Q: What does r2SCAN+rVV10 give for BaSr₂AsN in P4/mmm?
A: The interband part of Im ε(ω) at a photon energy of 3 eV is 7.0 and the interband part of Im ε(ω) at a photon energy of 5 eV is 5.2.

Q: What does r2SCAN meta-GGA give for TiGaAl in I4₁/amd?
A: The interband part of Im ε(ω) at a photon energy of 0.5 eV is 55, the interband part of Im ε(ω) at a photon energy of 0.75 eV is 49, the interband part of Im ε(ω) at a photon energy of 1 eV is 32, the interband part of Im ε(ω) at a photon energy of 1.25 eV is 25, the interband part of Im ε(ω) at a photon energy of 1.5 eV is 27 and the interband part of Im ε(ω) at a photon energy of 2 eV is 22.

Q: What does r2SCAN meta-GGA give for Sc₂WIr₅B₂ in P4/mbm?
A: The interband part of Im ε(ω) at a photon energy of 0.5 eV is 28, the interband part of Im ε(ω) at a photon energy of 0.75 eV is 14, the interband part of Im ε(ω) at a photon energy of 1 eV is 17, the interband part of Im ε(ω) at a photon energy of 1.25 eV is 18, the interband part of Im ε(ω) at a photon energy of 1.5 eV is 18 and the interband part of Im ε(ω) at a photon energy of 2 eV is 24.

Q: What does r2SCAN meta-GGA give for SrFeCoSi2 in I-4m2?
A: The interband part of Im ε(ω) at a photon energy of 3 eV is 11 and the interband part of Im ε(ω) at a photon energy of 5 eV is 6.9.

Task: estimate the r2SCAN meta-GGA result for Sr₃Zn₂Ga₄ in P6̄m2.
Answer: interband part of Im ε(ω) at a photon energy of 3 eV 8.9 and interband part of Im ε(ω) at a photon energy of 5 eV 5.8

Task: estimate the r2SCAN meta-GGA result for Hf₄Co₃Ru in I4/mmm.
Answer: interband part of Im ε(ω) at a photon energy of 0.5 eV 49, interband part of Im ε(ω) at a photon energy of 0.75 eV 22, interband part of Im ε(ω) at a photon energy of 1 eV 14, interband part of Im ε(ω) at a photon energy of 1.25 eV 14, interband part of Im ε(ω) at a photon energy of 1.5 eV 14 and interband part of Im ε(ω) at a photon energy of 2 eV 14

Task: estimate the r2SCAN meta-GGA result for Ti₃TaN₄ in Pm3̄m.
Answer: interband part of Im ε(ω) at a photon energy of 3 eV 2.3 and interband part of Im ε(ω) at a photon energy of 5 eV 5.4

Q: What does r2SCAN meta-GGA give for Y3Ru2Tl in P4/mmm?
A: The interband part of Im ε(ω) at a photon energy of 0.5 eV is 24, the interband part of Im ε(ω) at a photon energy of 0.75 eV is 12, the interband part of Im ε(ω) at a photon energy of 1 eV is 27, the interband part of Im ε(ω) at a photon energy of 1.25 eV is 25, the interband part of Im ε(ω) at a photon energy of 1.5 eV is 17 and the interband part of Im ε(ω) at a photon energy of 2 eV is 14.

Task: estimate the r2SCAN+rVV10 result for Ba₂CaPd₃Bi₄ in P4̄m2.
Answer: interband part of Im ε(ω) at a photon energy of 0.5 eV 52, interband part of Im ε(ω) at a photon energy of 0.75 eV 30, interband part of Im ε(ω) at a photon energy of 1 eV 26, interband part of Im ε(ω) at a photon energy of 1.25 eV 12, interband part of Im ε(ω) at a photon energy of 1.5 eV 7.1 and interband part of Im ε(ω) at a photon energy of 2 eV 8.5

Task: estimate the r2SCAN meta-GGA result for MgTiIn₂ in P4/mmm.
Answer: interband part of Im ε(ω) at a photon energy of 3 eV 23 and interband part of Im ε(ω) at a photon energy of 5 eV 4.3

Task: estimate the r2SCAN+rVV10 result for Ag₃SnTe₄ in I4̄2m.
Answer: interband part of Im ε(ω) at a photon energy of 3 eV 5.4 and interband part of Im ε(ω) at a photon energy of 5 eV 8.3

Q: What does r2SCAN meta-GGA give for CuZn2Ga in Pmmn?
A: The interband part of Im ε(ω) at a photon energy of 0.5 eV is 96, the interband part of Im ε(ω) at a photon energy of 0.75 eV is 61, the interband part of Im ε(ω) at a photon energy of 1 eV is 44, the interband part of Im ε(ω) at a photon energy of 1.25 eV is 39, the interband part of Im ε(ω) at a photon energy of 1.5 eV is 35 and the interband part of Im ε(ω) at a photon energy of 2 eV is 36.

Task: estimate the r2SCAN meta-GGA result for Ag₅SeO₆ in C2/m.
Answer: interband part of Im ε(ω) at a photon energy of 3 eV 2.2 and interband part of Im ε(ω) at a photon energy of 5 eV 3.6

Q: What does r2SCAN meta-GGA give for Ag3Bi4O12 in Im-3?
A: The interband part of Im ε(ω) at a photon energy of 3 eV is 3.4 and the interband part of Im ε(ω) at a photon energy of 5 eV is 5.9.

Q: What does r2SCAN meta-GGA give for MgCuGa₂ in R3m?
A: The interband part of Im ε(ω) at a photon energy of 0.5 eV is 41, the interband part of Im ε(ω) at a photon energy of 0.75 eV is 25, the interband part of Im ε(ω) at a photon energy of 1 eV is 23, the interband part of Im ε(ω) at a photon energy of 1.25 eV is 33, the interband part of Im ε(ω) at a photon energy of 1.5 eV is 27 and the interband part of Im ε(ω) at a photon energy of 2 eV is 27.

Q: What does r2SCAN meta-GGA give for Na2PdH2 in I4/mmm?
A: The interband part of Im ε(ω) at a photon energy of 3 eV is 2.3 and the interband part of Im ε(ω) at a photon energy of 5 eV is 2.3.